First-principles data

compound  space group  case  method  remark  result
orthorhombic ordered Sn$_{0.5}$Ge$_{0.5}$Se$_{0.5}$Te$_{0.5}$  Pmmm, No. 47  external pressure of 2 GPa  LDA (VWN)  -  calculated band gap 0.00 eV
A15 Mo3Al  Pm-3n  +1.5% biaxial strain in the (111) plane  r2SCAN  -  energy relative to the unstrained cell 8.144 meV/atom; mean in-plane stress, positive in tension 5.782 GPa
trigonal CoO$_{6}$P$_{2}$  P-31m, No. 162  at the lattice parameters of CoAs$_{2}$O$_{6}$  HSE06  -  largest spin moment on one atom 2.793 μB
monoclinic CuO$_{6}$Pb$_{2}$W  C2/m, No. 12  -  WC  -  density of states within about 0.2 eV of the Fermi level 0.429 states/eV per atom; largest spin moment on one atom 0.001 μB
hexagonal Cd$_{6}$SrZn$_{4}$  P-6m2, No. 187  -  r2SCAN  -  density of states within about 0.4 eV of the Fermi level 0.278 states/eV per atom
cubic Al$_{3}$Pu  Pm-3m, No. 221  +4.5% equibiaxial strain in (001), other strain components zero  PBEsol  doubtful  energy relative to the unstrained cell 44.18 meV/atom
tetragonal Au$_{4}$Ba$_{3}$La  P4/mmm, No. 123  -  PBEsol  -  volume 28.9 Å³/atom
hexagonal HfO$_{3}$Sr  P6$_{3}$mc, No. 186  external pressure of 15 GPa  SevenNet-0 (machine-learned potential)  -  volume 13.9 Å³/atom
rhombohedral C$_{5}$Si$_{4}$V  R3m, No. 160  -  LAK  -  magnetic moment 0.10 μB/atom
trigonal O$_{2}$SbTi$_{3}$  P-3m1, No. 164  -  r2SCAN+rVV10  -  formation energy -1.76 eV/atom
Ta8NiC4S8  R-3m  +0.5% biaxial strain in the (0001) plane  PBEsol  -  strain normal to the (0001) plane -0.441 %
monoclinic Cl$_{8}$Hg$_{2}$K$_{2}$Pd  C2/m, No. 12  (100) plane strained biaxially by -1.5%  HSE06  -  calculated smallest direct gap 3.438 eV; energy relative to the unstrained cell 1.084 meV/atom; mean in-plane stress, positive in tension -0.287 GPa
orthorhombic AuCu$_{4}$Rh  Pmmm, No. 47  (001) plane strained biaxially by +1.5%  optPBE-vdW  -  density of states within about 0.2 eV of the Fermi level 0.722 states/eV per atom
trigonal ordered In$_{0.75}$Ga$_{0.25}$N  P3m1, No. 156  -  r2SCAN  without LO-TO splitting  highest zone-center phonon 669 cm-1
Ni3Ag2Al  C2/m  -  HSE06  doubtful: the k-mesh, or the interpolation on it, may be too coarse  density of states within about 0.2 eV of the Fermi level 0.310 states/eV per atom
TaNb2MoC4  Cm  -  HSEsol  -  density of states within about 0.2 eV of the Fermi level 0.191 states/eV per atom